Calculated properties

crystal  symmetry  system  method  remark  result
CaMgBiI  R$\bar{3}$m  -  vdW-DF3-opt1  -  volume 33.5 Å³/atom
HfMoSi$_{2}$C$_{4}$  P3m1  -  r²SCAN  without LO-TO splitting  top optical phonon 891 cm-1
SrSnSSe  P4/mmm  at the lattice parameters of SrPbSSe  HSE  -  theoretical band gap 0.56 eV
Pt2Mo-type VNi2  Immm  -  r2SCAN-L  -  density of states within about 0.2 eV of the Fermi level 0.867 states/eV per atom; mean Fermi velocity 3.453 10⁵ m/s
MgMoN2  P63/mmc  -  GGA-PBEsol  -  static permittivity 15.4
Rh2CdZn3  Cmmm  -  SevenNet-l3i5 (machine-learned potential)  doubtful: it relaxed to a cell whose proportions differ from the given one's by over 8%  lowest optical phonon at the zone centre (negative if imaginary) 67.57 cm⁻¹
TaMoN  P4/nmm  -  GGA-PBEsol  -  phonon-limited resistivity at 300 K 11.4 μΩ cm
Cd$_{3}$Zn$_{4}$Se$_{7}$  R3m  +2% isotropic strain within the (0001) plane  LDA  -  theoretical smallest direct gap 0.470 eV
Bi$_{2}$ScAlO$_{6}$  R3  -0.75% isotropic strain within the (0001) plane  r²SCAN  -  energy relative to the unstrained cell 1.470 meV/atom; mean in-plane stress, positive in tension -2.560 GPa
HfVTa$_{4}$Nb$_{4}$  P$\bar{1}$  -  GGA-PBEsol  -  theoretical band gap 0.00 eV
Al$_{3}$P$_{2}$Sb  Imm2  -  r²SCAN  -  volume 23.1 Å³/atom
VIrPb  F$\bar{4}$3m  -  HSE  -  lowest optical phonon at the zone centre (negative if imaginary) 174.2 cm⁻¹
delafossite AgInO2  R-3m  -0.8% biaxial strain in the (11-20) plane  GGA-PBEsol  -  energy relative to the unstrained cell 1.672 meV/atom; mean in-plane stress, positive in tension -2.087 GPa
Au1 Ca2 N1  R3m  -  HSE  doubtful: the result may have an error that comes from the set-up or the analysis  theoretical band gap 0.96 eV
K2RbBiF6  R3  +3% biaxial strain in the (11-20) plane  MACE-MPA-0 (machine-learned potential)  -  volume 23.4 Å³/atom
ordered Cs$_{0.25}$Rb$_{0.75}$CaAs$_{0.5}$Sb$_{0.5}$  I4mm  -  GGA-PBEsol  -  energy of formation -0.83 eV/atom
ordered SrTe$_{0.25}$Se$_{0.75}$  R$\bar{3}$m  -  r2SCAN+D3(BJ)  -  lowest optical phonon at the zone centre (negative if imaginary) 58.78 cm⁻¹; mean electronic relative permittivity 4.931; long-wavelength refractive index (mean over directions) 2.221; birefringence (extraordinary less ordinary index) -0.007
AsGa$_{3}$N$_{4}$  R3m  -  PET-OMat-S (machine-learned potential)  -  lowest optical phonon at the zone centre (negative if imaginary) 45.15 cm⁻¹
ordered ZrSe$_{1.5}$Te$_{0.5}$  P3m1  -  vdW-DF-cx  -  energy of formation -1.24 eV/atom
CsErS2  R-3m  -  HSEsol  -  theoretical band gap 2.79 eV
ScGa$_{5}$N$_{6}$  P3m1  -  GGA-PBEsol  -  bulk modulus 177 GPa
Mg$_{4}$Zn$_{3}$O$_{7}$  I4/mmm  -1.5% isotropic strain within the (001) plane  r²SCAN  -  mean lattice thermal conductivity at 300 K 13.86 W/(m K); lattice thermal conductivity across the c axis at 300 K 16.92 W/(m K); mean lattice thermal conductivity at 300 K with a single isotope of each element 14.37 W/(m K)
Ti$_{2}$GeO  R3m  -  HSE  -  volume 12.6 Å³/atom
SnPtS$_{2}$TeSe  C2/m  uniaxial strain ε = -2.4% along [010]  r2SCAN+D3(BJ)  -  volume 24.0 Å³/atom
Cs2Au2Zn2Te3Se  Cm  -  r2SCAN+D4  -  energy of formation -0.72 eV/atom
ordered Na$_{0.8}$K$_{0.2}$I  Immm  -  HSE  -  density 3.483 g/cm³; mean distance to the nearest neighbour 3.248 Å; lattice constant a 4.653 Å; lattice constant b 6.692 Å; lattice constant c 23.44 Å; mean distance from the K site to its 6 nearest neighbours 3.432 Å
Pd3Ag3Sn2  P-6m2  -  SevenNet-l3i5 (machine-learned potential)  -  elastic constant C44 19.09 GPa; Poisson's ratio (Hill average) 0.397; longitudinal speed of sound in a polycrystal 3.769 km/s; transverse speed of sound in a polycrystal 1.556 km/s; elastic Debye temperature 201.3 K
CsPdO6Cl  P312  -  r²SCAN  doubtful: two programs disagree under PBEsol  hole mass (harmonic mean over directions) 3.925 m_e
YMoGa  P4/nmm  -  r2SCAN+rVV10  -  energy of formation -0.40 eV/atom
Ga$_{2}$S$_{2}$Se  Cc  -2% isotropic strain within the (001) plane  HSE  -  theoretical smallest direct gap 2.779 eV; energy relative to the unstrained cell 3.787 meV/atom; mean in-plane stress, positive in tension -1.374 GPa
Mg5Se4Te  R3m  -  rSCAN  doubtful: it includes the strain energy of another functional's geometry  energy of formation -1.37 eV/atom
LaYCu$_{2}$Ge$_{2}$  P$\bar{3}$m1  -  r2SCAN+D3(BJ)+SOC  -  theoretical band gap 0.00 eV